Calculated properties

When orthorhombic Mo4Nb3Ta [#25] is calculated with PET-OMAD-S (machine-learned potential), the formation energy is 0.04 eV/atom.
When orthorhombic Al3ZrHf2 [#65] (constrained to the Hf2ZrIn3 lattice) is calculated with LDA, the density of states within about 0.2 eV of the Fermi energy is 0.827 states/eV per atom.
When tetragonal TaScSr2O6 [#87] is calculated with LDA (remark: doubtful: it includes the strain energy of another functional's geometry), the formation energy is -3.58 eV/atom.
When tetragonal GaCd2LiO4 [#121] is calculated with HSE, the calculated minimum direct band gap is 2.472 eV.
When YScIn2N4 [P4/mmm] is calculated with GGA-PBEsol, the incompressibility is 178 GPa.
When Cd6ZnS2Se5 [R3m] is calculated with GGA-PBEsol, the volume is 26.3 Å³/atom.
We ran LDA on B2 AlRh and found that its volume is 12.9 Å³/atom.
We ran revTPSS on rhombohedral Pt3Te2 [#155] and found that its density of states within about 0.2 eV of the Fermi energy is 0.300 states/eV per atom.
When monoclinic AgSrI2Br [#5] is calculated with SevenNet-0+D3(BJ) (machine-learned potential), the formation energy is -1.45 eV/atom.
When CaHgC4N4S4 [I-4] is calculated with r²SCAN+SOC, the volume is 20.2 Å³/atom.
We ran MACE-MPA-0 (machine-learned potential) on rhombohedral Pt3Sr2Ge [#166] (remark: without LO-TO splitting) and found that its maximum zone-center phonon frequency (no LO-TO splitting) is 168 cm^-1.
We ran PET-OMat-S+D3(BJ) (machine-learned potential) on monoclinic Bi2P2Te4I3Br [#8] and found that its incompressibility is 19 GPa.
We ran SG4 on trigonal SbSBr [#156] and found that its calculated bandgap energy is 1.23 eV. When SbSBr (Pnma) is measured, the band gap is 2.2 eV (single crystal, photoconductivity spectrum).
We ran HSE on In2GaP3 [P3m1] and found that its calculated bandgap energy is 1.38 eV.
When Ba2AuCu [Fm-3m] (on the lattice of Ca2AuCu) is calculated with HSE, the lowest zone-center optical phonon frequency (negative if imaginary) is 78.31 cm^-1.
We ran HSE03+SOC on tetragonal GaAgPt2 [#139] and found that its density of states within about 0.2 eV of the Fermi energy is 0.218 states/eV per atom and its mean Fermi speed is 11.05 10⁵ m/s.
We ran GGA-PBEsol on hexagonal Ta3Zr3SiAs2 [#189] and found that its density of states within about 0.2 eV of the Fermi energy is 1.081 states/eV per atom.
When hexagonal NbMoS2Se2 [#187] is calculated with r²SCAN+D3(BJ), the volume is 19.9 Å³/atom.
We ran r²SCAN on trigonal V2TiCN2 [#164] and found that its volume is 9.0 Å³/atom.
When monoclinic NbWGe2Si2 [#8] is calculated with HSE12s+SOC, the density of states within about 0.2 eV of the Fermi energy is 0.226 states/eV per atom.
When orthorhombic Cu2AgAsSe4 [#31] (constrained to the AgCu2AsS4 lattice) is calculated with LDA, the density of states within about 0.4 eV of the Fermi energy is 0.549 states/eV per atom.
We ran PBEsol+D3(BJ) on Sr2Lu2Cu2Se3S3 [Cm] (+3% uniaxial strain along [010]) and found that its calculated bandgap energy is 1.18 eV.
When tetragonal RuTa2 [#139] is calculated with r²SCAN, the calculated bandgap energy is 0.00 eV.
We ran optB86b-vdW on rhombohedral AlScIn2O6 [#148] (remark: doubtful: it includes the strain energy of another functional's geometry) and found that its formation energy is -2.56 eV/atom.